At the r2SCAN ΔSCF on r2SCAN+rVV10 geometries level, a surface Ru atom (bonded to 9 Ru, and to N of the adsorbate; 0.2 Å above the adsorbate-free surface's top heavy atom) beside intact adsorbed Hf(NEt2)4 on bare Ru(0001) surface (surface concentration Γ = 0.63 nm⁻²) (remark: its lab check passed, but had no case like this) shows a Ru 3d5/2 core-level binding energy relative to EF (calibrated against one experimental peak) of 279.76 eV, a Ru 3d5/2 BE shift from the substrate signal of -0.24 eV, an initial-state contribution to the Ru 3d5/2 core-level shift relative to the substrate peak of -0.20 eV and a final-state component of the Ru 3d5/2 CLS (referenced to the substrate line) of -0.04 eV.